{"formula": "Rh deposition on an Rh(111) substrate by thermal ALD with sequential exposures to RhF₆ and then H₂", "case": "doses: 10 Pa for 2 s then 100 Pa for 10 s, with 5 s purges", "xc": "a mean-field microkinetic model on optB88-vdW//rev-vdW-DF2 (worse than guessing on published processes)", "remark": "this model missed its lab check; saturation is unsure, as dense layers rebuild the surface; self-limited growth", "net areal density of Rh atoms added per cycle at 100 °C [atoms/nm²]": 3.6, "net areal density of Rh atoms added per cycle at 300 °C [atoms/nm²]": 0.55, "net areal density of Rh atoms added per cycle at 400 °C [atoms/nm²]": 0.77}